First-principles data

HfI$_4$ adsorbed on amorphous SiO$_2$ functionalized with Si-CH$_3$ groups at 4.1 per nm², coverage 0.69 per nm², intact
functional: r2SCAN+rVV10
remark: one small patch, and a learned potential made the glass; at best metastable, as a reacted form is lower in r2SCAN+rVV10
shortest bond from adsorbate Hf to surface O: 2.34 angstrom
maximum adsorption-induced Hf–I bond length change: 0.138 angstrom

Hf(NEtMe)4 adsorbed on Ru(0001), with a quarter layer of O in hcp hollows (2×2), coverage 0.57 per nm², intact
functional: rev-vdW-DF2
shortest bond from adsorbate Hf to surface O: 2.12 angstrom